DFT results

At the SevenNet-l3i5 (machine-learned potential) level, Se substituting for As (next to 3 Ga and 1 In) in InGa3N2As2 [Pm] (1 in 8) shows a substitution energy of -0.5 eV.
According to r²SCAN, Mg8SiGe3O16 [Pm] has a crystallographic density D_x of 3.863 g/cc, a mean nearest-neighbour (NN) spacing of 1.820 Å, a cell parameter a of 4.870 Å, a b lattice parameter of 5.999 Å, a c lattice constant of 10.25 Å and a β (conventional cell) of 90.04 deg.
According to GGA-PBEsol, the (110) surface of Zr₄ZnIn [C2/m] (slab thickness = 10.9 Å) has a mean density of states in a window of roughly ±0.2 eV centred on E_F of 0.859 states/eV per atom.
According to r²SCAN, In₂Ga₃BAs₆ [Pmm2] has a cell parameter a of 3.978 Å, a b lattice parameter of 3.978 Å and a c lattice constant of 17.36 Å.
At the EAM (force field) level, Fe4Pd3Pt2 [Imm2] shows a bulk modulus B of 193 GPa.
According to DFT-LDA, the Sb_{S} defect (site 3 of 5) in Sn₄PtS₁₀ [P-3m1] (substituted fraction x = 1/30) (remark: doubtful: the moment doesn't fit the electron count, so bands are partly filled on this k-mesh) has a cell spin magnetic moment of 0.750 Bohr magnetons and a largest local spin magnetic moment μ_spin of 0.119 Bohr magnetons.
At the r²SCAN level, Sr₄Hf₂Ti₂O₁₁ [Pm] shows a crystallographic density D_x of 6.347 g/cc, a mean nearest-neighbour (NN) spacing of 2.100 Å, a cell parameter a of 5.679 Å, a b lattice parameter of 5.662 Å, a c lattice constant of 7.968 Å and a β (conventional cell) of 90.28 deg.
According to r²SCAN, Pd5AuIn6 [P2/m] has a mean density of states in a window of roughly ±0.4 eV centred on E_F of 0.311 states/eV per atom.
At the SOGGA level, Rh substituting for Sr in tetragonal SrHfO3 [I4/mcm] (1 in 6) shows a substitution energy of 9.2 eV.
According to GGA-PBEsol, the neutral Vac_{P} defect (next to 4 Ga) in ordered Ga₀.₇₅Al₀.₂₅P [I2₁2₁2₁] (periodic cell with 32 atoms) (remark: doubtful: the moment doesn't fit the electron count, so bands are partly filled on this k-mesh) has a calculated max. energy gap near E_F of 0.495 eV and a calculated E_gap (HOMO-LUMO) of 0.000 eV.
At the r2SCAN+rVV10 level, a two-dimensional structure of MnIrCl₆ [C2] (N = 2 layers) shows a mean nearest-neighbour (NN) spacing of 2.338 Å, a thickness between the outermost atoms of 8.590 Å and an average interlayer spacing of 5.734 Å.
At the HSE level, the (100) surface of TiV₃ [P4/nmm] (slab thickness = 4.5 Å) shows a work function φ of 3.5 eV.